Computed values

a-InGaZnO₄ at a low density of 5.24 g/cm³, Zn atom (bonded to 4 O; 3.19 Å from the defect) at interstitial H (charge -1; as H on metal; nearest metals In at 1.8 Å, In at 2.8 Å, Ga at 3.0 Å, Zn at 3.2 Å and In at 3.3 Å) | r²SCAN (remark: such values missed their lab check; a learned potential made the glass; usually not the lowest form at this charge; includes a lasting rearrangement of the glass) | quadrupole coupling C_Q of ⁶⁷Zn: 30.6 MHz | field-gradient asymmetry η: 0.61